Calculated properties

Ne–Y pair (neutral atoms, isolated), lowest electronic state found, relative to the separate atoms by scalar-relativistic MP2 (remark: not checked against measurements) -> interaction potential at an internuclear distance of 1.5 Å 9.351 eV, interaction potential at an internuclear distance of 1.6 Å 6.216 eV, interaction potential at an internuclear distance of 1.8 Å 2.844 eV, interaction potential at an internuclear distance of 2 Å 1.453 eV, interaction potential at an internuclear distance of 2.2 Å 0.821 eV, interaction potential at an internuclear distance of 2.4 Å 0.505 eV
Be–Pd pair (neutral atoms, isolated), lowest electronic state found, relative to the separate atoms by scalar-relativistic PBE0 (remark: not checked against measurements) -> interaction potential at an internuclear distance of 0.125 Å 8471.6 eV, interaction potential at an internuclear distance of 0.15 Å 6138.5 eV, interaction potential at an internuclear distance of 0.2 Å 3621.6 eV, interaction potential at an internuclear distance of 0.25 Å 2336.7 eV, interaction potential at an internuclear distance of 0.3 Å 1553.8 eV, interaction potential at an internuclear distance of 0.35 Å 1058.5 eV